[HSE06] cubic CdTe: calculated band gap = 1.41 eV [measured: band gap = 1.5 eV (bulk)]
[r²SCAN] barium strontium hafnium oxide BaSrHf2O6 (space group P4/mmm), uniaxial strain ∥ [001]: +1%, transverse dimensions constant: calculated band gap = 4.20 eV
[HSE06] Li4MgZnSiGeO8 (space group Pm), at p = 6 GPa: calculated band gap = 5.95 eV
[PBEsol] Sc2InGaO6 (space group R3), -2.25% biaxial strain in the (0001) plane, other dimensions held: calculated band gap = 4.04 eV
[PBE] B5N2As3 (space group Imm2), at p = 12 GPa: calculated band gap = 0.00 eV
[vdW-DF-C09] VReS2Te2 (space group P-6m2): calculated band gap = 0.00 eV
[PBEsol] Ge2Sb2Te5 (space group Cm), +2.4% uniaxial strain parallel to [001]: calculated band gap = 0.00 eV [measured: Ge2Sb2Te5 (hexagonal): optical gap = 0.5 eV (degenerate p-type, Burstein-Moss shifted)]
[GW (G0W0@PBEsol)] Tl3SbTe3 (space group R3m), applied [0001]–[11-20] shear of +6.75%: calculated band gap = 0.41 eV